Calculated properties

## Mo2Ni5Pt2 (C2/m, No. 12)
r2SCAN results
electric field gradient Vzz at Mo: 1.90 ×10²¹ V/m²
EFG asymmetry parameter η at the Mo site: 0.85
magnitude of the Mo quadrupole coupling constant: 1.01 MHz
frequency of the uppermost Mo NQR line: 0.273 MHz

## Ta2Nb9 (C2/m, No. 12)
r2SCAN results
electric field gradient Vzz at Ta: 1.54 ×10²¹ V/m²
EFG asymmetry parameter η at the Ta site: 0.72
magnitude of the Ta quadrupole coupling constant: 118 MHz
frequency of the uppermost Ta NQR line: 23.8 MHz

## YSc5N6 (C2/m, No. 12)
r2SCAN results
electric field gradient Vzz at Y: 0.42 ×10²¹ V/m²
EFG asymmetry parameter η at the Y site: 0.11

## Rb2CdSbH (P2_1/m, No. 11)
r²SCAN+rVV10 results
electric field gradient Vzz at Cd: 27.1 ×10²¹ V/m²
EFG asymmetry parameter η at the Cd site: 0.01
electric field gradient Vzz at Sb: 14.2 ×10²¹ V/m²
EFG asymmetry parameter η at the Sb site: 0.79
magnitude of the Sb quadrupole coupling constant: 187 MHz
frequency of the uppermost Sb NQR line: 51.1 MHz

## MnPt12Zn3 (P4/mmm, No. 123)
r2SCAN results
electric field gradient Vzz at Mn: -0.39 ×10²¹ V/m²
EFG asymmetry parameter η at the Mn site: 0.00
magnitude of the Mn quadrupole coupling constant: 3.12 MHz
frequency of the uppermost Mn NQR line: 0.936 MHz

## NaLi(NO3)2 (C2/c, No. 15)
r2SCAN results
electric field gradient Vzz at Na: 0.85 ×10²¹ V/m²
EFG asymmetry parameter η at the Na site: 0.46
magnitude of the Na quadrupole coupling constant: 2.14 MHz
frequency of the uppermost Na NQR line: 1.11 MHz
electric field gradient Vzz at Li: -0.025 ×10²¹ V/m²
EFG asymmetry parameter η at the Li site: 0.45

## Au2RhIn (P4/mmm, No. 123)
r2SCAN results
electric field gradient Vzz at Rh: -5.83 ×10²¹ V/m²
EFG asymmetry parameter η at the Rh site: 0.02
electric field gradient Vzz at In: 8.13 ×10²¹ V/m²
EFG asymmetry parameter η at the In site: 0.00
magnitude of the In quadrupole coupling constant: 152 MHz
frequency of the uppermost In NQR line: 25.3 MHz

## Ti4SnTe8 (R-3m, No. 166)
r²SCAN+rVV10 results
electric field gradient Vzz at Sn: -2.06 ×10²¹ V/m²
EFG asymmetry parameter η at the Sn site: 0.00